| formula | system | theory | remark | result |
|---|---|---|---|---|
| amorphous indium-gallium oxide (1:5 In:Ga) | O atom (of a hydroxyl; neighbours Ga at 1.89 Å (which has 4 O), Ga at 1.90 Å (4 O); H at 1.018 Å; 1.02 Å from the defect) at interstitial H (charge +1; as a hydroxyl; nearest metals Ga at 2.3 Å, Ga at 2.5 Å, Ga at 2.6 Å, Ga at 3.0 Å and Ga at 3.2 Å) | r²SCAN ΔSCF | a learned potential made the glass; without the cell's charged background, about 0.2 eV higher per unit of positive charge | O 1s chemical shift in binding energy, referenced to the average of all O sites in the defect-free film 1.36 eV |
| nitrided SiO<sub>2</sub>/Si(001) | O atom (bonded to 2 Si at 1.64 to 1.65 Å with an angle of 127°; 2.8 Å from the defect's centre; 1.9 Å into the amorphous SiO2 from the interface) at a Si dangling bond (backed by three Si) with added OH (charge 0; 0.1 Å into the Si from the interface) in a stack | PBEsol ΔSCF on HSE06 geometries | atoms' shifts narrowly missed their lab check; one small model of the interface | O 1s core-level shift with respect to the mean binding energy in the interior of a-SiO<sub>2</sub> without the defect 0.15 eV; O 1s binding energy shift due to initial-state effects, relative to the line averaged over the interior of the amorphous SiO<sub>2</sub> before the defect is introduced 0.50 eV; screening contribution to the O 1s binding-energy shift with respect to the average inside the a-SiO<sub>2</sub> without the defect -0.35 eV |
| amorphous In-Ga oxide (In:Ga = 2:1) | O atom (of a hydroxyl; neighbours In at 2.19 Å (which has 6 O), In at 2.23 Å (6 O), Ga at 2.24 Å (6 O); H at 0.981 Å; 0.98 Å from the defect) at interstitial H (charge -1; as a hydroxyl; nearest metals Ga at 2.6 Å, In at 2.7 Å, In at 2.7 Å, In at 2.8 Å and Ga at 3.0 Å) | r²SCAN ΔSCF | a learned potential made the glass; it may ionize in a larger cell; metals trap two of the electrons, and in HSE06 such forms are almost never as stable as charge +1; without the cell's charged background, about 0.2 eV higher per unit of positive charge | O 1s chemical shift in binding energy, referenced to the average of all O sites in the defect-free film 1.62 eV |
| amorphous indium gallium zinc oxide with an atomic ratio of In:Ga:Zn = 1:3:6 | O atom (neighbours Zn at 1.93 Å (which has 4 O), Zn at 1.96 Å (4 O), Zn at 1.99 Å (4 O), Zn at 2.04 Å (4 O)), quenched sample no. 6, free of defects | r²SCAN ΔSCF | not checked against measurements; a learned potential made the glass | O 1s chemical shift in binding energy, referenced to the average of all O sites in the defect-free film 0.10 eV |